Task: estimate the r2SCAN result for rhombohedral CoRhTe6 (space group R-3, no. 148).
Answer: width of the hyperbolic region 0.00 eV and mean imaginary part of the interband dielectric function from 800 to 2500 nm 42

Task: estimate the r2SCAN result for cubic CoTi2S4 (space group Fd-3m, no. 227).
Answer: asymmetry parameter of the electric field gradient at S 0.00, S NQCC (absolute value) 3.20 MHz and highest nuclear quadrupole resonance frequency of sulfur 1.60 MHz

Task: estimate the r2SCAN result for Ir-193 Moessbauer spectrometry of tetragonal HfTiCo2Ir2Ga2 (space group P-4m2, no. 115).
Answer: chemical isomer shift of Ir relative to iridium metal 0.80 mm/s

Task: estimate the r2SCAN result for orthorhombic BaCaAuZn (space group Amm2, no. 38).
Answer: Ba 5d contribution to N(E_F) in states per eV per Ba atom 1.09, Ca 3d contribution to N(E_F) in states per eV per Ca atom 0.45, Au 5d contribution to N(E_F) in states per eV per Au atom 0.050 and Zn 3d contribution to N(E_F) in states per eV per Zn atom 0.006

Task: estimate the r2SCAN result for monoclinic CaLuAl3O7 (space group P2_1, no. 4).
Answer: mean Ca Bader volume 12.7 Å3, mean Lu Bader volume 12.3 Å3, mean Al Bader volume 3.4 Å3 and mean O Bader volume 15.9 Å3

Q: What does r2SCAN give for Tl3CuZn2F9 (space group C2/m)?
A: The electron effective mass m* is 3.30 m_0.

Task: estimate the r2SCAN result for hexagonal MgCo3B2 (space group P6/mmm, no. 191).
Answer: average Bader charge of Mg 1.62 e, average Bader charge of Co -0.29 e and average Bader charge of B -0.37 e

Q: What does r2SCAN give for orthorhombic FrClO4 (space group Pnma, no. 62)?
A: The main component V_zz of the EFG tensor at Fr is -6.69 ×10²¹ V/m², the asymmetry parameter of the electric field gradient at Fr is 0.18, the main component V_zz of the EFG tensor at Cl is -0.27 ×10²¹ V/m², the asymmetry parameter of the electric field gradient at Cl is 0.90, the Cl NQCC (absolute value) is 0.538 MHz and the highest nuclear quadrupole resonance frequency of chlorine is 0.303 MHz.

Q: What does r²SCAN+U give for monoclinic MgFe2Cr3O8 (space group Cm, no. 8)?
A: The incompressibility is 186 GPa.

Q: What does r2SCAN give for MoRh3Zn2 (space group P4/mmm)?
A: The incompressibility is 222 GPa.

Q: What does r2SCAN give for the 193Ir Mössbauer spectrum of V4CoIr5 (space group P4/mmm)?
A: The mean IS (vs. metallic Ir) is 1.19 mm/s.

Q: What does r²SCAN+rVV10 give for monoclinic IrSb3S6 (space group P2_1/m, no. 11)?
A: The modulus of rigidity (G) is 21.5 GPa, the modulus of elasticity is 54.0 GPa, the Poisson's ratio ν is 0.26, the density is 5.51 g/cc, the bulk modulus −V(∂P/∂V) is 32.9 GPa and the A_U is 1.7.

Q: What does r2SCAN give for tetragonal SrMgPt2Zn (space group I-4m2, no. 119)?
A: The absorption cross section per particle volume (C_abs/V) for a small sphere immersed in water, 400 to 700 nm is 18 μm²/μm³ and the absorption cross section per particle volume (C_abs/V) for a small sphere immersed in water, 700 to 1350 nm is 7.9 μm²/μm³.

Task: estimate the r²SCAN+U result for cubic SrCaMnWO6 (space group F-43m, no. 216).
Answer: mean atomic volume 12.8 Å3/atom

Q: What does r2SCAN give for tetragonal Mn5Sn7 (space group I4mm, no. 107)?
A: The stiffness coefficient c11 is 104 GPa, the stiffness coefficient c12 is 33.3 GPa, the stiffness coefficient c13 is 28.7 GPa, the stiffness coefficient c33 is 97.8 GPa, the stiffness coefficient c44 is 25.3 GPa and the stiffness coefficient c66 is 40.4 GPa.

Task: estimate the r2SCAN result for orthorhombic Ti4NbCo3 (space group Pmmm, no. 47).
Answer: reflectivity for light of wavelength 450 nm 56 %, reflectivity for light of wavelength 550 nm 57 %, reflectivity for light of wavelength 633 nm 58 % and reflectivity for light of wavelength 650 nm 58 %

Task: estimate the r2SCAN result for tetragonal HfPd5Al4 (space group P4/mmm, no. 123).
Answer: mean Hf Bader volume 14.7 Å3, mean Pd Bader volume 21.6 Å3 and mean Al Bader volume 6.6 Å3

Q: What does r2SCAN give for Sr2RuSbO6 (space group P21/c)?
A: The hydrostatic pressure coefficient of the energy gap is -4.1 meV/GPa, the computed dE_g/d ln V is 0.68 eV, the computed rate of change of the minimum vertical gap with the natural logarithm of volume is 0.59 eV, the logarithmic volume derivative of the magnetic moment is 0.72 and the bulk modulus −V(∂P/∂V) is 166 GPa.

Q: What does r²SCAN+rVV10 give for Tl2HgNpBr6 (space group R3)?
A: The magnitude of m_s(Np) with SOC is 2.82 μB and the net spin moment with SOC is 2.88 μB per formula unit.

Q: What does r²SCAN+rVV10 give for Rb2GaSb2 (space group Pnma)?
A: The computed minimum vertical band gap in the presence of SOC is 1.14 eV.

Task: estimate the r²SCAN+U result for CaMnO2 (space group R-3m).
Answer: average Bader charge of Ca 1.51 e, average Bader charge of Mn 1.47 e and average Bader charge of O -1.49 e

Task: estimate the r2SCAN result for orthorhombic ScTa2Ru (space group Immm, no. 71).
Answer: Sc 3d contribution to N(E_F) in states per eV per Sc atom 0.40, Ta 5d contribution to N(E_F) in states per eV per Ta atom 0.82 and Ru 4d contribution to N(E_F) in states per eV per Ru atom 0.32

Task: estimate the r2SCAN result for cubic BaLaMgNbO6 (space group F-43m, no. 216).
Answer: 5p orbital population per Ba atom (occupied states) 5.9, barium 5p band centre (filled states only, valence band top at zero) -10.02 eV, 5d orbital population per La atom (occupied states) 1.1, lanthanum 5d band centre (filled states only, valence band top at zero) -2.45 eV, 4f orbital population per La atom (occupied states) 0.2 and lanthanum 4f band centre (filled states only, valence band top at zero) -1.49 eV

Q: What does r²SCAN+U give for orthorhombic Fe3O2F4 (space group Cmmm, no. 65)?
A: The volume magnetization μ_0M is 0.12 T.